Compound; Space group; Method; Perceptual lightness L*; Color coordinate a*; Color parameter b*; Chroma C*
Au7Cu2Pd3; Fmmm; r2SCAN; 80; 1; 5; 5
La2AgZn3In4; P-4m2; r2SCAN; 79; 1; 2; 2
GaPt2Pd8; C2/m; r2SCAN; 87; 1; 4; 4
ZnMgSrBa; F-43m; r2SCAN; 82; -7; 7; 10